Simulation summary

When Si2C5 [No. 33] is calculated with HSE06, the computed band gap is 0.83 eV.